Calculated properties

Task: estimate the HSE06 hybrid DFT result for a neutral silicon-on-carbon antisite defect (SiC) (site 2 of 3) in Si5C3 (P3m1) (32-atom host supercell, Si-rich regime) (remark: doubtful: it includes the strain energy of another functional's geometry).
Answer: ΔEf 2.16 eV

Task: estimate the r2SCAN meta-GGA result for a neutral Ag vacancy (site 1 of 5) in MgAg12Sn3 (P4/mmm) (32-atom cell, from the pure elements).
Answer: ΔEf 1.09 eV

Q: What does r2SCAN-L give for a neutral vacancy on the zirconium sublattice (VZr) in ZrTa4C5 (I4/mmm) (relative to the pure elements, supercell of 50 atoms) (remark: doubtful: it includes the strain energy of another functional's geometry)?
A: The ΔEf is 5.11 eV.

Task: estimate the r2SCAN+rVV10+SOC result for a neutral zirconium-on-palladium antisite defect (ZrPd) (site 1 of 4) in YZr2Pd9 (P4/mmm) (relative to the pure elements, supercell of 24 atoms).
Answer: ΔEf 3.41 eV

Q: What does r2SCAN meta-GGA give for a neutral tellurium-on-lead antisite defect (TePb) (site 1 of 4) in Pb8S4Se3Te (P-1) (relative to the pure elements, supercell of 32 atoms)?
A: The ΔEf is 2.24 eV.

Q: What does r2SCAN+SOC give for a neutral platinum-on-zinc antisite defect (PtZn) (5-fold site) in Sr2PtZn3Ga4 (P-4m2) (relative to the pure elements, supercell of 30 atoms) (remark: doubtful: it includes the strain energy of another functional's geometry)?
A: The ΔEf is -1.47 eV.

Task: estimate the DFT (PBEsol) result for a neutral vacancy on the tin sublattice (VSn) in PbSnSeTe (P2/m) (relative to the pure elements, supercell of 32 atoms).
Answer: ΔEf 1.24 eV

Q: What does r2SCAN meta-GGA give for a neutral vacancy on the selenium sublattice (VSe) (3-fold site) in Pd5Se8 (I-4m2) (26-atom host supercell, Pd-rich regime)?
A: The ΔEf is 0.37 eV.

Q: What does SevenNet-l3i5 (machine-learned potential) give for a neutral Co vacancy in CoMoP2 (P63/mmc) (32-atom cell, from the pure elements)?
A: The ΔEf is 0.81 eV.

Task: estimate the rMS-RPBEl result for a neutral B interstitial in Pd7B3 (P63mc) (40-atom cell, Pd-rich) (remark: doubtful: it includes the strain energy of another functional's geometry).
Answer: ΔEf 2.03 eV

Q: What does DFT (PBEsol) give for a neutral vacancy on the magnesium sublattice (VMg) (site 3 of 3) in Mg5Pt6Ni (Immm) (relative to the pure elements, supercell of 36 atoms)?
A: The ΔEf is 2.76 eV.

Task: estimate the r2SCAN+rVV10 result for a neutral fluorine interstitial (F_i) in NaFeAlH6 (P312) (relative to the pure elements, supercell of 72 atoms).
Answer: ΔEf -3.30 eV

Q: What does DFT-LDA give for a neutral Li vacancy in Li2TiF6 (P-31m) (27-atom cell, from the pure elements) (remark: doubtful: it includes the strain energy of another functional's geometry)?
A: The ΔEf is 7.47 eV.

Task: estimate the DFT (PBEsol) result for a neutral vacancy on the palladium sublattice (VPd) (next to 2 Mg, 4 Mn and 6 Pd) in MgMn2Pd5 (I4/mmm) (relative to the pure elements, supercell of 32 atoms).
Answer: ΔEf 1.93 eV

Task: estimate the PET-OMat-S (machine-learned potential) result for a neutral Pd vacancy (12-fold site) in CaYPd8B2 (P-31m) (36-atom cell, from the pure elements).
Answer: ΔEf 1.50 eV

Q: What does MACE-MPA-0 (machine-learned potential) give for a neutral vacancy on the nitrogen sublattice (VN) in MgCoNi2N (P4/mmm) (relative to the pure elements, supercell of 30 atoms)?
A: The ΔEf is 0.88 eV.

Task: estimate the MACE-MPA-0 (machine-learned potential) result for a neutral vacancy on the selenium sublattice (VSe) (site 1 of 7) in Pb6Sn2Se7Te (Pm) (relative to the pure elements, supercell of 32 atoms).
Answer: ΔEf 1.84 eV

Q: What does r2SCAN meta-GGA give for a neutral vacancy on the palladium sublattice (VPd) (site 5 of 5) in Pd12In3Sn (P4/mmm) (relative to the pure elements, supercell of 32 atoms)?
A: The ΔEf is 1.06 eV.

Task: estimate the HSE06 hybrid DFT result for a neutral Zr-on-Pt antisite in ZrPtGa (P63/mmc) (36-atom cell, from the pure elements) (remark: doubtful: it includes the strain energy of another functional's geometry).
Answer: ΔEf 2.52 eV

Task: estimate the GAM result for a neutral magnesium-on-niobium antisite defect (MgNb) in MgNbRuIr (F-43m) (relative to the pure elements, supercell of 32 atoms) (remark: doubtful).
Answer: ΔEf 1.16 eV

Task: estimate the MACE-MPA-0 (machine-learned potential) result for a neutral vacancy on the tellurium sublattice (VTe) (site 1 of 6) in HgZnTe2 (P1) (relative to the pure elements, supercell of 24 atoms).
Answer: ΔEf 1.47 eV

Q: What does r2SCAN+rVV10 give for a neutral vacancy on the cadmium sublattice (VCd) (site 1 of 3) in Cd3ZnS4 (R3m) (relative to the pure elements, supercell of 32 atoms)?
A: The ΔEf is 4.34 eV.

Q: What does MACE-MPA-0+D3(BJ) (machine-learned potential) give for a neutral O vacancy in LiGaO2 (I-42d) (32-atom cell, from the pure elements)?
A: The ΔEf is 4.78 eV.

Q: What does DFT (PBEsol) give for a neutral vacancy on the scandium sublattice (VSc) in ScRhPt2 (P4/mmm) (relative to the pure elements, supercell of 32 atoms)?
A: The ΔEf is 5.30 eV.